Calculated properties

## tungsten dioxide (WO<sub>2</sub>) (Fm-3m)
rVV10 results
density of states within about 0.2 eV of the Fermi level: 1.493 states/eV per atom
mean Fermi velocity: 1.995 10⁵ m/s